DFT results

Crystal & Symmetry & Functional & Atomic volume [Å³ per atom] \\
\hline
Nb3S8Ta & Imm2, no. 44 & rev-vdW-DF2 & 18.9 \\
Hf3TaSn2 & P-3m1 & r²SCAN & 20.6 \\